| Compound | Symmetry | Functional | Tr(κ$_{L}$)/3 at 300 K [W/m-K] | Directionally averaged lattice thermal conductivity at 300 K without isotope scattering [W/m-K] |
|---|---|---|---|---|
| InAl2N3 | Cmc21 | PET-OMAD-S (machine-learned potential) | 52.85 | 53.05 |